First-principles data

crystal & space group & method & result \\
\hline
TiVMnCo & P4mm & r2SCAN meta-GGA & electrons per atom (filled shells, Co 3d) 7.8; band centre from the Fermi level (filled shells, Co 3d) -2.51 eV \\
YMn4Si2 & Cmmm & r2SCAN meta-GGA & electrons per atom (filled shells, Y 4d) 2.3; band centre from the Fermi level (filled shells, Y 4d) -2.82 eV; electrons per atom (filled shells, Mn 3d) 5.7; band centre from the Fermi level (filled shells, Mn 3d) -2.90 eV; electrons per atom (filled shells, Si 3p) 3.3; band centre from the Fermi level (filled shells, Si 3p) -3.53 eV \\
CaPdIrO6 & P-31c & r2SCAN meta-GGA & electrons per atom (filled shells, Pd 4d) 7.8; band centre from the valence band top (filled shells, Pd 4d) -4.01 eV; electrons per atom (filled shells, Ir 5d) 6.1; band centre from the valence band top (filled shells, Ir 5d) -4.86 eV; electrons per atom (filled shells, O 2p) 4.9; band centre from the valence band top (filled shells, O 2p) -3.26 eV \\
LaAgSe2 & Pm & r2SCAN+rVV10 & electrons per atom (filled shells, Ag 4d) 9.8; band centre from the valence band top (filled shells, Ag 4d) -3.84 eV; electrons per atom (filled shells, La 5d) 1.8; electrons per atom (filled shells, La 4f) 0.2; band centre from the valence band top (filled shells, La 4f) -1.70 eV; electrons per atom (filled shells, Se 4p) 4.7 \\
BaNd2In2O7 & P42/mnm & r2SCAN meta-GGA & electrons per atom (filled shells, Ba 5p) 5.9; band centre from the valence band top (filled shells, Ba 5p) -11.00 eV; electrons per atom (filled shells, Nd 5d) 1.2; band centre from the valence band top (filled shells, Nd 5d) -2.20 eV; electrons per atom (filled shells, In 5s) 0.5; band centre from the valence band top (filled shells, In 5s) -4.98 eV \\
Rb2Mg3F8 & C2/m & r2SCAN meta-GGA & electrons per atom (filled shells, Rb 4p) 6.0; band centre from the valence band top (filled shells, Rb 4p) -6.70 eV; electrons per atom (filled shells, F 2p) 5.8; band centre from the valence band top (filled shells, F 2p) -1.15 eV \\
CsRbHfO3 & C2/c & r2SCAN meta-GGA & electrons per atom (filled shells, O 2p) 5.1; band centre from the valence band top (filled shells, O 2p) -1.28 eV \\
NiSnGe & Pnma & r2SCAN meta-GGA & electrons per atom (filled shells, Ge 4s) 1.5; band centre from the Fermi level (filled shells, Ge 4s) -8.69 eV; electrons per atom (filled shells, Ge 4p) 2.7; band centre from the Fermi level (filled shells, Ge 4p) -4.03 eV \\
Ta2Rh2GaSb & I-42d & r2SCAN meta-GGA & electrons per atom (filled shells, Ta 5d) 3.8; band centre from the valence band top (filled shells, Ta 5d) -2.15 eV; electrons per atom (filled shells, Rh 4d) 8.2; band centre from the valence band top (filled shells, Rh 4d) -3.19 eV; electrons per atom (filled shells, Ga 4s) 1.2; band centre from the valence band top (filled shells, Ga 4s) -6.40 eV \\
Sc4Co3Ag & P4/mmm & r2SCAN meta-GGA & electrons per atom (filled shells, Sc 3d) 2.0; band centre from the Fermi level (filled shells, Sc 3d) -1.70 eV; electrons per atom (filled shells, Co 3d) 7.9; band centre from the Fermi level (filled shells, Co 3d) -1.79 eV; electrons per atom (filled shells, Ag 4d) 9.8; band centre from the Fermi level (filled shells, Ag 4d) -5.27 eV \\
TlPbUBr6 & P-31c & r2SCAN+U & electrons per atom (filled shells, Tl 6s) 2.0; band centre from the valence band top (filled shells, Tl 6s) -5.16 eV; electrons per atom (filled shells, Tl 6p) 0.7; electrons per atom (filled shells, Pb 6s) 2.0; band centre from the valence band top (filled shells, Pb 6s) -8.09 eV; electrons per atom (filled shells, Pb 6p) 1.3 \\
In5As3S3 & Pmm2 & r2SCAN+rVV10 & electrons per atom (filled shells, In 5s) 1.0; band centre from the valence band top (filled shells, In 5s) -6.11 eV; electrons per atom (filled shells, In 5p) 1.6; electrons per atom (filled shells, As 4s) 1.5; band centre from the valence band top (filled shells, As 4s) -10.65 eV; electrons per atom (filled shells, As 4p) 3.8 \\
VS & P-6m2 & r2SCAN meta-GGA & electrons per atom (filled shells, V 3d) 4.1; band centre from the Fermi level (filled shells, V 3d) -2.66 eV; electrons per atom (filled shells, S 3p) 4.5; band centre from the Fermi level (filled shells, S 3p) -6.06 eV \\
ZnCm2TiO6 & P21/c & r2SCAN meta-GGA & electrons per atom (filled shells, Zn 3d) 9.9; band centre from the valence band top (filled shells, Zn 3d) -4.64 eV; electrons per atom (filled shells, Cm 6d) 1.2; band centre from the valence band top (filled shells, Cm 6d) -3.23 eV; electrons per atom (filled shells, Cm 5f) 7.1; band centre from the valence band top (filled shells, Cm 5f) -0.76 eV \\
Li2CrO2F & P-3m1 & r2SCAN+U & electrons per atom (filled shells, Cr 3d) 4.1; band centre from the valence band top (filled shells, Cr 3d) -2.26 eV; electrons per atom (filled shells, O 2p) 5.1; band centre from the valence band top (filled shells, O 2p) -3.55 eV; electrons per atom (filled shells, F 2p) 5.8; band centre from the valence band top (filled shells, F 2p) -4.68 eV \\
Sr2Rh5Bi4 & Fmmm & r2SCAN meta-GGA & electrons per atom (filled shells, Rh 4d) 8.6; band centre from the Fermi level (filled shells, Rh 4d) -2.31 eV; electrons per atom (filled shells, Bi 6s) 1.7; band centre from the Fermi level (filled shells, Bi 6s) -11.82 eV; electrons per atom (filled shells, Bi 6p) 3.4; band centre from the Fermi level (filled shells, Bi 6p) -3.79 eV \\
Ca2NiRh3Sb4 & P-4m2 & r2SCAN meta-GGA & electrons per atom (filled shells, Ni 3d) 9.0; band centre from the Fermi level (filled shells, Ni 3d) -1.70 eV; electrons per atom (filled shells, Rh 4d) 8.6; band centre from the Fermi level (filled shells, Rh 4d) -2.70 eV; electrons per atom (filled shells, Sb 5s) 1.6; band centre from the Fermi level (filled shells, Sb 5s) -10.18 eV \\
Sc2Cu4Be3 & Fmmm & r2SCAN meta-GGA & electrons per atom (filled shells, Sc 3d) 1.9; band centre from the Fermi level (filled shells, Sc 3d) -1.95 eV; electrons per atom (filled shells, Cu 3d) 9.7; band centre from the Fermi level (filled shells, Cu 3d) -3.40 eV \\
Ca3In12Ga & P4/mmm & r2SCAN meta-GGA & electrons per atom (filled shells, In 5s) 1.3; band centre from the Fermi level (filled shells, In 5s) -4.96 eV; electrons per atom (filled shells, In 5p) 2.0; band centre from the Fermi level (filled shells, In 5p) -2.96 eV; electrons per atom (filled shells, Ga 4s) 1.5; band centre from the Fermi level (filled shells, Ga 4s) -4.74 eV \\
Bi17W3O34 & P1 & r2SCAN+U & electrons per atom (filled shells, O 2p) 5.0; band centre from the valence band top (filled shells, O 2p) -3.66 eV \\
Fr2AgCl7 & I4/mmm & r2SCAN+rVV10 & electrons per atom (filled shells, Ag 4d) 9.3; band centre from the valence band top (filled shells, Ag 4d) -3.95 eV; electrons per atom (filled shells, Cl 3p) 5.4; band centre from the valence band top (filled shells, Cl 3p) -1.60 eV \\
Ti6SnBi & Pm-3 & r2SCAN meta-GGA & electrons per atom (filled shells, Ti 3d) 3.0; band centre from the Fermi level (filled shells, Ti 3d) -1.34 eV; electrons per atom (filled shells, Sn 5s) 1.3; band centre from the Fermi level (filled shells, Sn 5s) -8.43 eV; electrons per atom (filled shells, Sn 5p) 3.4; band centre from the Fermi level (filled shells, Sn 5p) -3.10 eV \\
LaCo4Ga8 & I4/mmm & r2SCAN meta-GGA & electrons per atom (filled shells, La 5d) 2.5; band centre from the Fermi level (filled shells, La 5d) -3.16 eV; electrons per atom (filled shells, La 4f) 0.2; band centre from the Fermi level (filled shells, La 4f) -1.93 eV; electrons per atom (filled shells, Co 3d) 7.8; band centre from the Fermi level (filled shells, Co 3d) -2.47 eV \\
Sr10Al2ClF25 & Fd-3m & r2SCAN meta-GGA & electrons per atom (filled shells, Al 3p) 0.5; band centre from the valence band top (filled shells, Al 3p) -3.98 eV; electrons per atom (filled shells, Cl 3p) 5.8; band centre from the valence band top (filled shells, Cl 3p) -0.10 eV; electrons per atom (filled shells, F 2p) 5.8; band centre from the valence band top (filled shells, F 2p) -1.93 eV \\
Pd3VTe8 & C2/m & r2SCAN+rVV10 & electrons per atom (filled shells, Pd 4d) 9.1; band centre from the Fermi level (filled shells, Pd 4d) -3.80 eV; electrons per atom (filled shells, V 3d) 3.9; band centre from the Fermi level (filled shells, V 3d) -1.39 eV; electrons per atom (filled shells, Te 5s) 1.9; band centre from the Fermi level (filled shells, Te 5s) -11.52 eV \\
Ca3Ni8Zn & R3m & r2SCAN meta-GGA & electrons per atom (filled shells, Ni 3d) 9.0; band centre from the Fermi level (filled shells, Ni 3d) -1.69 eV; electrons per atom (filled shells, Zn 3d) 10; band centre from the Fermi level (filled shells, Zn 3d) -7.19 eV \\
Pb4Sn3WO13 & R3m & r2SCAN meta-GGA & electrons per atom (filled shells, Pb 6s) 1.8; band centre from the valence band top (filled shells, Pb 6s) -5.76 eV; electrons per atom (filled shells, Pb 6p) 1.0; band centre from the valence band top (filled shells, Pb 6p) -3.07 eV; electrons per atom (filled shells, Sn 5s) 0.6; band centre from the valence band top (filled shells, Sn 5s) -6.66 eV \\
SrPd7Sn2P2 & C2/m & r2SCAN meta-GGA & electrons per atom (filled shells, Pd 4d) 9.3; band centre from the Fermi level (filled shells, Pd 4d) -3.35 eV; electrons per atom (filled shells, Sn 5s) 1.5; band centre from the Fermi level (filled shells, Sn 5s) -7.59 eV; electrons per atom (filled shells, Sn 5p) 2.5; band centre from the Fermi level (filled shells, Sn 5p) -3.56 eV \\
Fe2RhIr & P4/mmm & r2SCAN meta-GGA & electrons per atom (filled shells, Fe 3d) 6.4; band centre from the Fermi level (filled shells, Fe 3d) -4.13 eV; electrons per atom (filled shells, Rh 4d) 8.4; band centre from the Fermi level (filled shells, Rh 4d) -3.27 eV; electrons per atom (filled shells, Ir 5d) 8.1; band centre from the Fermi level (filled shells, Ir 5d) -3.65 eV \\
Sc2InAl2 & Cmmm & r2SCAN meta-GGA & electrons per atom (filled shells, Sc 3d) 1.9; band centre from the Fermi level (filled shells, Sc 3d) -1.45 eV; electrons per atom (filled shells, In 5s) 1.1; band centre from the Fermi level (filled shells, In 5s) -5.91 eV; electrons per atom (filled shells, In 5p) 2.4; band centre from the Fermi level (filled shells, In 5p) -2.56 eV \\
P2N6H10S & P21/c & r2SCAN+rVV10 & electrons per atom (filled shells, P 3p) 1.5; band centre from the valence band top (filled shells, P 3p) -6.40 eV; electrons per atom (filled shells, N 2p) 4.4; band centre from the valence band top (filled shells, N 2p) -4.63 eV; electrons per atom (filled shells, H 1s) 0.5; band centre from the valence band top (filled shells, H 1s) -7.19 eV \\
Eu3AuO6 & P-1 & r2SCAN meta-GGA & electrons per atom (filled shells, O 2p) 4.8; band centre from the valence band top (filled shells, O 2p) -2.64 eV \\